First-principles data

A neutral In vacancy (site 2 of 2) in ScInO3 (R3) (40-atom cell) was studied in DD-r2SCANH (remark: doubtful), where its calculated largest energy gap near the Fermi level equals 3.386 eV.
Sn2Si5Ge7 (No. 119) was studied in HSE06, where its calculated largest energy gap near the Fermi level equals 0.664 eV and its calculated E_LUMO − E_HOMO equals 0.664 eV.